Computed values

mBEEF run on NbZrTi₂N₄ [Pmm2, no. 25], cell parameters taken from HfZrTi₂N₄ finished: DOS within ~0.2 eV of EF = 0.443 states/eV per atom